DFT results

Q: What does HSE06 on r2SCAN geometries give for InAs (F-43m) with Pb on 6.25% of the In sites (1.1×10²¹ cm⁻³) (periodic array of neutral dopants, at the undoped r2SCAN+rVV10 lattice, no spin-orbit coupling) (remark: not checked against measurements; its carriers are neither clearly free nor bound)?
A: The electron–dopant scattering potential (rms matrix element × cell volume) for states 1.03 Å⁻¹ apart and 1.19 eV from the band edge is 190 eV Å³.

Q: What does TASK on r2SCAN geometries give for GaN (space group P63mc) doped with 1.2×10²¹ cm⁻³ Sb (2.78% of the N sublattice) (non-SOC calculation, ordered array of neutral impurities, host at its undoped r2SCAN lattice constants) (remark: not checked against measurements)?
A: The electron–dopant scattering potential (rms matrix element × cell volume) for states 0.61 Å⁻¹ apart and 1.21 eV from the band edge is 73 eV Å³.

Task: estimate the DFT-r2SCAN result for Sn-substituted InSb (F-43m, 3.12% Sn occupancy on the In site, 4.5×10²⁰ cm⁻³) (periodic dopant array, charge state q = 0, cell fixed to the undoped r2SCAN+rVV10 lattice, no SOC) (remark: not checked against measurements).
Answer: electron–dopant scattering potential (rms matrix element × cell volume) for states 0.83 Å⁻¹ apart and 0.74 eV from the band edge 170 eV Å³